First-principles data

Calculations on monoclinic In3AlGa2P4As2 in Cm with DFT (PBE) (remark: doubtful: it includes the strain energy of another functional's geometry) yield an E_f of -0.32 eV atom⁻¹.